At the RPBE on rescaled rev-vdW-DF2 geometries level, Sc in place of one Si atom 3.1 Å below the Ni-terminated δ-Ni2Si(100) surface (axes b < a < c) (remark: the same calculation in rev-vdW-DF2 missed its lab check on pure metals; run without spin, though it may be magnetic; metastable, as a structure with a displaced host atom lies lower) shows a solute segregation energy (zero at the corresponding site 3.5 Å deep, negative where this site is more stable) of -0.04 eV. At the rev-vdW-DF2 level, S in place of one Si atom in the top plane of the Si/Ti-terminated Ti5Si3(0001) surface (remark: this method missed its lab check on pure metals; reference state: not fully relaxed) shows a solute segregation energy (zero at the corresponding site 5.1 Å deep, negative where this site is more stable) of -1.37 eV. At the PBEsol on r2SCAN geometries level, Pd_Hf at the (111) CTB with a cation twin plane in hafnium nitride (Fm-3m, No. 225) (remark: not checked against measurements; the reference site may not be converged; a lower structure may be missing) shows an E_seg at the site nearest the fault plane, negative for binding of 0.162 eV and a segregation energy on the site near the fault that is lowest in r2SCAN but not in this method, negative if bound of 0.190 eV. At the PBEsol on rescaled r2SCAN geometries (VASP) level, substitutional Ir solute on the Au site at a coherent (111) twin boundary in gold (Fm-3m, No. 225) (remark: not checked against measurements) shows an E_seg at the site nearest the fault plane, negative for binding of 0.066 eV and a segregation energy at the lowest-energy site near the fault (negative = bound) of 0.045 eV. According to BEEF-vdW on rescaled rev-vdW-DF2 geometries, Sc incorporated at one Si lattice site in the surface plane of CoSi(100) with mixed Co–Si termination (remark: the same calculation in rev-vdW-DF2 missed its lab check on pure metals) has a solute segregation energy (zero at the corresponding site 4.4 Å deep, negative where this site is more stable) of -1.10 eV. At the r2SCAN level, substitutional V on the Ir sublattice at an anti-phase boundary on (110) in AlIr (Pm-3m, No. 221) (1/2[1-11] translation, with the structure then moved off ideal parallel to the fault plane) (remark: not checked against measurements) shows an E_seg at the site nearest the fault plane, negative for binding of 0.185 eV. At the PBEsol on r2SCAN geometries level, As on Os's site at the I2 stacking fault on (0001) in Os (P63/mmc) (remark: not checked against measurements; the reference site may not be converged) shows an E_seg at the site nearest the fault plane, negative for binding of -0.717 eV. At the r2SCAN+rVV10 on rescaled rev-vdW-DF2 geometries level, the Sc-terminated ScSi(010) surface with one Sc atom at 2.6 Å depth replaced by Ga (axes c < a < b) (remark: the same calculation in rev-vdW-DF2 missed its lab check on pure metals; run without spin, though it may be magnetic; reference state: run without spin, though it may be magnetic) shows a solute segregation energy (zero at the corresponding site 4.8 Å deep, negative where this site is more stable) of -0.06 eV.